Calculated properties

| Crystal | System | Functional | Remark | Result |
|---|---|---|---|---|
| clean Cu(111) surface | reaction [C5H4N]* + Ru(PhEt)(Et-chd) → [C5H4N]Ru(PhEt)* + Et-chd (Ru(PhEt)(Et-chd) = (1-ethyl-1,4-cyclohexadiene)(ethylbenzene)ruthenium) at a full inhibitor layer of pyridine (bound by pyridine → C5H4N* + ½ H2; 4.7 per nm²), less one molecule per cell,, 1.48 nm² cell | r²SCAN+rVV10 | not checked against measurements; from a constrained structure, not a true saddle | TS energy relative to separated reactants 1.90 eV; surface reaction barrier starting from the adsorbed state 2.83 eV |
| amorphous HfO2 with 6.7 OH per nm² | reaction O-H* + HfCp(NMe2)3 → O-Hf(C5H5)(NMe2)2* + HNMe2 (HfCp(NMe2)3 = (cyclopentadienyl)tris(dimethylamido)hafnium) at a full inhibitor layer of 1,2,4-triazole (bound by triazole + OH* → C2H2N3* + H2O; 4.2 per nm²), less one molecule per cell,, 1.19 nm² cell | r²SCAN+rVV10 | not checked against measurements; a surface atom is drawn up, over an unknown barrier; from a constrained structure, not a true saddle; one patch of a glass that a learned potential made; the top may be a constrained point on the way into the layer | TS energy relative to separated reactants 0.24 eV; ΔE‡ shift of the TS level by the inhibitor (inhibited − uninhibited, best site on each) 1.97 eV |